First-principles data

formula  space group  system  theory  remark  result
4H-SiC  -  nearest-neighbor N_i–N_C pair  HSE  -  net spin moment (charge +2) 0 μB; net spin moment (charge +1) 1 μB; net spin moment (charge 0) 0 μB
hexagonal AlN  P6_3mc  migration of the Ru interstitial, wurtzite, q=+1, unpaired electrons: 1  r²SCAN  r2SCAN's barrier changed by +0.38 eV from the smaller supercell to the larger, so it may not be converged in the cell's size; The lowest form's or the saddle's largest moves, in the smaller cell and then in HSE06, add up to over 0.8 Å, so HSE06's value is less sure  migration barrier (within the (0 0 1) plane) 1.58 eV; upper bound on the migration barrier (in all three dimensions) 2.47 eV